Computed values

According to r2SCAN meta-GGA, BaSrGaAl (Amm2) has an interband ε2 (3 eV) of 7.0 and an interband ε2 (5 eV) of 4.0.

At the r2SCAN meta-GGA level, Ti6N5 (C2/m) shows an interband ε2 (3 eV) of 6.7 and an interband ε2 (5 eV) of 5.1.

According to r2SCAN meta-GGA, BaMgIrIn2 (P4/mmm) has an interband ε2 (3 eV) of 17 and an interband ε2 (5 eV) of 5.0.

At the r2SCAN meta-GGA level, ScVFe4 (F-43m) shows an interband ε2 (3 eV) of 13 and an interband ε2 (5 eV) of 8.8.

At the r2SCAN meta-GGA level, Ca2CuAu3Ge4 (#115) shows an interband ε2 (0.5 eV) of 83, an interband ε2 (0.75 eV) of 34, an interband ε2 (1 eV) of 31, an interband ε2 (1.25 eV) of 20, an interband ε2 (1.5 eV) of 11 and an interband ε2 (2 eV) of 8.7.

At the r2SCAN meta-GGA level, FePd6Ag (#123) shows an interband ε2 (0.5 eV) of 39, an interband ε2 (0.75 eV) of 43, an interband ε2 (1 eV) of 47, an interband ε2 (1.25 eV) of 42, an interband ε2 (1.5 eV) of 34 and an interband ε2 (2 eV) of 23.

According to r2SCAN meta-GGA, BaPd2In2 (#139) has an interband ε2 (3 eV) of 6.5 and an interband ε2 (5 eV) of 4.4.

At the r2SCAN meta-GGA level, CaPdAl3 (#107) shows an interband ε2 (3 eV) of 11 and an interband ε2 (5 eV) of 4.8.

According to r2SCAN meta-GGA, TiV8 (#139) has an interband ε2 (0.5 eV) of 110, an interband ε2 (0.75 eV) of 68, an interband ε2 (1 eV) of 40, an interband ε2 (1.25 eV) of 26, an interband ε2 (1.5 eV) of 25 and an interband ε2 (2 eV) of 27.

At the r2SCAN meta-GGA level, AgTeF6 (P-31c) shows an interband ε2 (3 eV) of 0.00 and an interband ε2 (5 eV) of 0.47.

According to r2SCAN meta-GGA, LaCu3Zn (I4mm) has an interband ε2 (3 eV) of 9.8 and an interband ε2 (5 eV) of 6.3.

At the r2SCAN meta-GGA level, Ca2LaInO (#123) shows an interband ε2 (3 eV) of 8.7 and an interband ε2 (5 eV) of 6.4.